First-principles data

Compound	Symmetry	Case	Theory	Remark	Result	experiment
Zr2Se	P4/nmm	-	r2SCAN	the magnetic order is undecided	largest atomic moment 0.30 μB; magnetisation 0.00 T; size of the spin polarisation at Fermi level 0.00 %	-
monoclinic HgF2·H2O	P21/c, monoclinic	-	r2SCAN	-	volume 11.0 Å³ per atom	-
orthorhombic GaAsO4	Imma, orthorhombic	-	r²SCAN+rVV10	-	density 5.67 g/cm³; energy above competing phases 89 meV/atom; cohesive energy 4.53 eV/atom	GaAsO4 (hexagonal, P3121): density = 4.2 g/cm³ (calculated from X-ray cell)
orthorhombic NiSrO2	P212121, orthorhombic	-	r2SCAN	-	net moment 0.00 μB per atom	-
monoclinic Zr4Sc21KAs20Te10	C2/m, monoclinic	-	r2SCAN	-	density 4.80 g/cm³; energy above competing phases 25 meV/atom; cohesive energy 4.82 eV/atom; states at Fermi level 0.16 per eV per atom	-
triclinic Cu2C3S3	P-1, triclinic	-	HSE06	-	calculated band gap 0.00 eV	-
trigonal La2TeS2	P-3m1, trigonal	-	r²SCAN+rVV10	-	bulk modulus 59 GPa	-
tetragonal Zn4Ni3Ta3K6As10	P-4m2, tetragonal	-	r²SCAN+rVV10	-	energy of formation -0.52 eV per atom	-
cubic SnAgIr2	Fm-3m, cubic	-	r2SCAN	-	volume 16.1 Å³ per atom	-
ZnAl2SiN4	Pmn21	-	DD-r²SCANH with spin-orbit coupling	-	calculated band gap 6.07 eV	-
BaHgO2	R-3m	-	r2SCAN	-	net moment 0.00 μB per atom	-
monoclinic Ti4Cs18O17	P21/c, monoclinic	-	r2SCAN	-	shear modulus 9 GPa; Young's modulus 23 GPa	-
cubic In2MnO4	Fd-3m, cubic	-	r²SCAN+U	-	calculated band gap 1.51 eV	-
orthorhombic AlCuLi	Imma, orthorhombic	-	r2SCAN	-	shear modulus 49 GPa; Young's modulus 120 GPa	-
La2AlIrO6	P21/c	-	PBEsol	-	bulk modulus 194 GPa	-
monoclinic Sn5Pt6	C2/c, monoclinic	-	r2SCAN	-	net moment 0.00 μB per atom	-
CsW3S7	C2	-	r²SCAN+rVV10	-	bulk modulus 36 GPa	-
trigonal Al2CaS4	P-3m1, trigonal	-	r2SCAN	-	energy of formation -1.52 eV per atom	-
orthorhombic Cu2Fe13Si4	Cmcm, orthorhombic	-	r2SCAN	-	largest atomic moment 2.85 μB; magnetisation 1.65 T; size of the spin polarisation at Fermi level 33 %; lead of parallel spins over the best other order 28 meV per magnetic atom	-
orthorhombic SnCa	Cmcm, orthorhombic	-	r2SCAN	-	density 4.35 g/cm³; energy above competing phases -44 meV/atom; cohesive energy 3.42 eV/atom; states at Fermi level 0.41 per eV per atom	-
orthorhombic LaAsS	Pnma, orthorhombic	-	HSE06	-	calculated band gap 0.59 eV	-
wurtzite ZnO	P63mc	-	DD-RSH-CAM	-	calculated band gap by DD-RSH-CAM 3.94 eV	band gap = 3.37 eV (wurtzite)
tetragonal Th5Mn2Ni2N9	I4/mmm, tetragonal	(105) surface	r²SCAN+rVV10	-	work function 3.27 eV	-
orthorhombic AlGa2Co6Ta3	Immm, orthorhombic	-	r2SCAN	-	spin polarisation of the current, negative for the minority spin 100 %; lowest plasma frequency of any direction 2.93 eV; highest plasma frequency of any direction 3.15 eV; resistivity times mean free path 27.1 10⁻¹⁶ Ω m²; resistivity times mean free path, along the best axis 26.1 10⁻¹⁶ Ω m²; resistivity times mean free path, along the worst axis 29.4 10⁻¹⁶ Ω m²	-